Computed values

B3 MgS by hybrid DFT (HSE06) → E_f -1.57 eV atom⁻¹ [observed: MgS (Fm-3m): formation enthalpy -346 kJ/mol, or -1.793 eV/atom (298.15 K)]